First-principles data

formula & system & functional & remark & result \\
\hline
surface reaction SiH$_{4}$* → SiH$_{3}$* + H* over PtSi(011), Si-terminated, axes b < a < c, with a preadsorbed Cl density of 6.3 per nm² & lateral cell area: 1.58 nm² & harmonic transition-state theory on RPBE//rev-vdW-DF2 & the surface itself rearranges; the reactant is unbound in this method, so this means little & log10(k$_{f}$/s⁻¹) at 200 °C 1.4; log10(k$_{f}$/s⁻¹) at 300 °C 3.0; log10(k$_{f}$/s⁻¹) at 400 °C 4.1 \\
the reaction N2H4* → 2 NH2* on Rh(100) & - & harmonic transition-state theory on RPBE//rev-vdW-DF2 & - & log10(k$_{f}$/s⁻¹) at 200 °C 10.5; log10(k$_{f}$/s⁻¹) at 300 °C 11.0; log10(k$_{f}$/s⁻¹) at 400 °C 11.4; log10 k$_{b}$ (s⁻¹ per site, unit coverages) at 300 °C -5.1; log10 of the reaction probability per incident gas molecule at 300 °C -0.3 \\
the reaction cyclo[CCH2CH2CHCCHCH2CH]* + O* → cyclo[CCHCH2CHCCHCH2CH]* + OH* on Pt(111) & - & harmonic transition-state theory on RPBE//rev-vdW-DF2 & - & log10 of the site-normalized forward rate constant in s⁻¹ at unit coverages, 200 °C -0.5; log10 of the site-normalized forward rate constant in s⁻¹ at unit coverages, 300 °C 2.0; log10 of the site-normalized forward rate constant in s⁻¹ at unit coverages, 400 °C 3.7; log10 k$_{b}$ (s⁻¹ per site, unit coverages) at 300 °C 1.5 \\
CH$_{3}$CH$_{2}$OH(ads) → CH$_{3}$CHOH(ads) + H(ads) on Ru(0001) with 1.3 nm⁻² of preadsorbed hexafluoroacetylacetonate & 1.59 nm² cell, hfac: hexafluoroacetylacetonate & harmonic transition-state theory on r2SCAN+rVV10//rev-vdW-DF2 & the same calculation in rev-vdW-DF2 missed its lab check on clean surfaces' barriers & log10(k$_{f}$/s⁻¹) at 200 °C 5.2; log10(k$_{f}$/s⁻¹) at 300 °C 6.5; log10(k$_{f}$/s⁻¹) at 400 °C 7.4; log10 k$_{b}$ (s⁻¹ per site, unit coverages) at 300 °C 5.8 \\
reaction Cu(hfac)(cod)* → Cu(hfac)* + cod* on Al-terminated θ-CuAl2(001) precovered with 21.9 Cu per nm² & 1.83 nm² cell, cod: 1,5-cyclooctadiene, hfac: hexafluoroacetylacetonate & harmonic transition-state theory on optB88-vdW//rev-vdW-DF2 & the same calculation in rev-vdW-DF2 missed its lab check on clean surfaces' barriers; the surface itself rearranges; the layer rearranges into a lower form than its reference; an adsorbed state may be short-lived; it may split as it lands; the barrier may be far too high, as the path may not begin at the reactant's lowest pose; counts from the reactant's rearranged layer; the top may be too high, as its layer is in a higher form than the reactant's; the layer is metastable; only an estimate, as no saddle converged; may be too fast, as any rise to the separated fragments isn't counted & log10(k$_{f}$/s⁻¹) at 200 °C 7.4; log10(k$_{f}$/s⁻¹) at 300 °C 8.3; log10(k$_{f}$/s⁻¹) at 400 °C 8.9 \\
the reaction H2O2* → 2 OH* on Ir(111) precovered with 7.8 Cl per nm² & 1.03 nm² cell & harmonic transition-state theory on optB88-vdW//rev-vdW-DF2 & the same calculation in rev-vdW-DF2 missed its lab check on clean surfaces' barriers; the layer rearranges into a higher form than its reference, and a lower one may exist; the saddle has no imaginary mode on a rigid slab; the search may have missed a lower arrangement of the layer; the saddle is mainly another motion than the bond's breaking & log10(k$_{f}$/s⁻¹) at 200 °C 11.1; log10(k$_{f}$/s⁻¹) at 300 °C 11.4; log10(k$_{f}$/s⁻¹) at 400 °C 11.6; log10 k$_{b}$ (s⁻¹ per site, unit coverages) at 300 °C -5.5 \\
SiBr$_{3}$Cl* → SiBr$_{3}$* + Cl* on the Si-terminated (10$\bar{1}$1) surface of hexagonal MoSi$_{2}$ & - & harmonic transition-state theory on r2SCAN+rVV10//rev-vdW-DF2 & the same calculation in rev-vdW-DF2 missed its lab check on barriers; the surface itself rearranges & log10(k$_{f}$/s⁻¹) at 200 °C 2.5; log10(k$_{f}$/s⁻¹) at 300 °C 4.3; log10(k$_{f}$/s⁻¹) at 400 °C 5.6; log10 k$_{b}$ (s⁻¹ per site, unit coverages) at 300 °C -4.9; log10 of the reaction probability per incident gas molecule at 300 °C -8.4 \\
bond scission in SiH$_{2}$Cl$_{2}$* yielding SiHCl$_{2}$* + H* on Si-terminated Mo$_{3}$Si(110) after adsorption of an additional 8.9 Si atoms nm⁻² & lateral cell area: 1.35 nm² & harmonic transition-state theory on optB88-vdW//rev-vdW-DF2 & the same calculation in rev-vdW-DF2 missed its lab check on clean surfaces' barriers & log10(k$_{f}$/s⁻¹) at 200 °C 7.6; log10(k$_{f}$/s⁻¹) at 300 °C 8.2; log10(k$_{f}$/s⁻¹) at 400 °C 8.7; log10 k$_{b}$ (s⁻¹ per site, unit coverages) at 300 °C 2.2; log10 of the reaction probability per incident gas molecule at 300 °C -2.9 \\
the reaction SiCl4* → SiCl3* + Cl* on Si-terminated NiSi2(111) precovered with 3.5 CH3 per nm² & 1.15 nm² cell & harmonic transition-state theory on RPBE//rev-vdW-DF2 & the saddle is mainly another motion than the bond's breaking; the reactant is unbound in this method, so this means little & log10(k$_{f}$/s⁻¹) at 200 °C -3.4; log10(k$_{f}$/s⁻¹) at 300 °C -0.7; log10(k$_{f}$/s⁻¹) at 400 °C 1.2 \\
reaction MoP* → Mo* + P* on Mo/N-terminated β-Mo2N(001) & - & harmonic transition-state theory on RPBE//rev-vdW-DF2 & - & log10(k$_{f}$/s⁻¹) at 200 °C 7.0; log10(k$_{f}$/s⁻¹) at 300 °C 8.0; log10(k$_{f}$/s⁻¹) at 400 °C 8.7; log10 k$_{b}$ (s⁻¹ per site, unit coverages) at 300 °C 8.4 \\
surface reaction NH$_{3}$_ads + Cl_ads → NH$_{2}$_ads + HCl_ads on Al-terminated Ni$_{2}$Al$_{3}$(10$\bar{1}$1) & - & harmonic transition-state theory on r2SCAN+rVV10//rev-vdW-DF2 & the same calculation in rev-vdW-DF2 missed its lab check on barriers; a lower minimum lies just before the saddle & log10 of the site-normalized forward rate constant in s⁻¹ at unit coverages, 200 °C -4.8; log10 of the site-normalized forward rate constant in s⁻¹ at unit coverages, 300 °C -1.9; log10 of the site-normalized forward rate constant in s⁻¹ at unit coverages, 400 °C 0.2 \\
reaction Al(N(CH3)2)2(CH3)* → Al(N(CH3)2)2* + CH3* on Al-terminated D023-ZrAl3(110) & - & harmonic transition-state theory on optB88-vdW//rev-vdW-DF2 & the same calculation in rev-vdW-DF2 missed its lab check on barriers; no saddle was found on the path & log10(k$_{f}$/s⁻¹) at 200 °C 7.9; log10(k$_{f}$/s⁻¹) at 300 °C 9.1; log10(k$_{f}$/s⁻¹) at 400 °C 9.9; log10 k$_{b}$ (s⁻¹ per site, unit coverages) at 300 °C 10.0; log10 of the reaction probability per incident gas molecule at 300 °C 0.0 \\